DFT results

crystal; symmetry; case; functional; remark; result
TaCo2B2; I4/mmm; -1.5% biaxial strain in the (110) plane; TASK; -; density of states within about 0.2 eV of the Fermi level 0.443 states/eV per atom
TaNbCu₂Si₄; P4mm; -; GGA-PBEsol; -; "density of states within about 0.2 eV of the Fermi level 0.176 states/eV per atom; shear modulus (Hill average) 113.1 GPa; Young's modulus (Hill average) 280.8 GPa; elastic constant C11 313.6 GPa; elastic constant C12 139.6 GPa; elastic constant C13 114.3 GPa"
Zr₃C₂N; I4/mmm; -; DFT-LDA; -; density of states within about 0.2 eV of the Fermi level 0.227 states/eV per atom
Sb₃AlN₃P; P3m1; on the lattice of In3AlN3P; HSE; -; density of states within about 0.2 eV of the Fermi level 0.259 states/eV per atom
Mg₂NiZn; Fm3̄m; -; LDA (VWN); -; "density of states within about 0.2 eV of the Fermi level 0.385 states/eV per atom; mean Fermi velocity 8.550 10⁵ m/s"
Ti₄InO₂S; P6̄m2; on the lattice of Ti4InN2S; GGA-PBEsol; -; density of states within about 0.2 eV of the Fermi level 0.665 states/eV per atom
Zn₂SnGeBi₄; I4̄; -; r²SCAN; -; density of states within about 0.2 eV of the Fermi level 0.075 states/eV per atom
Cu3AsTe2Se2; C2; +2% uniaxial strain along [001]; GGA-PBEsol; -; "density of states within about 0.2 eV of the Fermi level 0.368 states/eV per atom; energy relative to the unstrained cell 1.164 meV/atom; uniaxial stress, positive in tension 0.800 GPa"
AuCu₄; I4/m; -; r²SCAN+rVV10; -; density of states within about 0.2 eV of the Fermi level 0.282 states/eV per atom
Pt3Au2Cu; P-3m1; -; r²SCAN; -; density of states within about 0.2 eV of the Fermi level 0.495 states/eV per atom
ZrNiCu; I4mm; on the lattice of TiNiCu; GGA-PBEsol; -; "density of states within about 0.2 eV of the Fermi level 0.462 states/eV per atom; mean Fermi velocity 4.569 10⁵ m/s"
Fe₅Ni; P4/mmm; -1.5% uniaxial strain along [001]; r²SCAN; not the ground state; "density of states within about 0.2 eV of the Fermi level 0.712 states/eV per atom; spin polarisation near the Fermi level -62.77 %; largest spin moment on one atom 2.881 μB; energy relative to the unstrained cell 1.483 meV/atom; uniaxial stress, positive in tension -2.413 GPa"
NbP; R3m; on the lattice of ZrP; HSE; -; "density of states within about 0.2 eV of the Fermi level 0.808 states/eV per atom; mean Fermi velocity 4.090 10⁵ m/s"
NbSn; P213; -; WC; -; density of states within about 0.2 eV of the Fermi level 0.504 states/eV per atom
CsNa₂Au₃; P4/mmm; -; GGA-PBEsol; -; density of states within about 0.2 eV of the Fermi level 0.253 states/eV per atom
Zr₆GaAl; P6̄m2; -; LAK; -; density of states within about 0.2 eV of the Fermi level 0.744 states/eV per atom